Computed values

According to r2SCAN+rVV10, Pca2_1 HfO2:Y with 6.25% Y on the cation sublattice and 1.56% compensating plus 3.12% uncompensated V_O on the O sublattice (no applied stress, one quasirandom Hf30Y2O61 supercell, single-domain homogeneous reversal, Pbcm-mediated, O crossing from one side of the cation planes to the other) (remark: not checked against measurements; an electronic state is unsure) has a polarization reversal barrier of 158.8 meV per formula unit, an energy difference between the reversed and initial states at fixed dopant positions of 19.8 meV per formula unit and a spontaneous polarization P_s (half the switched charge along c) of 66.3 μC/cm².
According to r2SCAN on r2SCAN+rVV10 geometries, the reaction Si-CH3 + HF → Si-F + CH4 of one molecule with one Si-CH3 bond in methylated silica glass (SiCOH) with equal numbers of methyl groups and Si atoms (simulation cell Si22C22O33H66) (site selected as typical, Si–C distance 1.84 Å, first shell of 3 O and 1 C for the attacked Si, 3 H and 1 Si for the leaving C, Si–C–neighbor angles 109°, 111°, 113°) (remark: barely checked against measurements; the glass is a bond-switching model; probably about 0.2 eV too low, to judge by coupled cluster on molecules) has an E_TS (vs. free gas + empty glass) of 1.54 eV and an E_TS − E(lowest state of the molecule beside the bond) of 1.87 eV.